First-principles data

1. wurtzite gallium nitride in No. 186, vacancy–H complex (V<sub>N</sub>–H<sub>i</sub>), charge +1, spin 1/2, about Cs symmetry, nucleus: Ga with 4 N at 1.94 to 1.95 Å, 3.12 Å from the atom with the most spin, mean of 2 alike: hybrid DFT (HSE06) (remark: this charge is never the stable one; the isotropic part lacks core polarization) gallium-69 contact hyperfine constant 49.2 MHz, dipolar hyperfine coupling T(⁶⁹Ga) (A∥ = A<sub>iso</sub> + 2T) 2.81 MHz